First-principles data

GeS2 with an amorphous structure, reaction S-S + NH3 → S-NH2 + H-S of one molecule with one S-S bond, at one 2.06 Å bond picked as typical, with the attacked S bonded to 1 S and 1 Ge, and the leaving S to 1 S and 1 Ge at an angle of 94° to the bond, with the molecule beside it, before it reacts; r2SCAN+rVV10 (remark: a learned potential made the glass; other bonds change too); internuclear distance r(S–S), attacked atom to leaving atom 2.05 Å; S···N separation of the attacked centre and the guest molecule's N 3.06 Å; r(N_mol···H_transferred) 1.02 Å; interatomic distance between the departing S and the migrating H 2.54 Å